At the ωB97X-D3(BJ) level, the formation of Ir(PF₃)₄ and HCl from IrH(PF₃)₄ and a free Cl atom via gas-phase abstraction shows an Ir–H bond distance (reacting bond, first reactant) of 1.63 Å, a MBO(Ir–H) for the reacting bond in the first reactant of 0.72 and an Ir Hirshfeld charge (first reactant) of -0.23 e.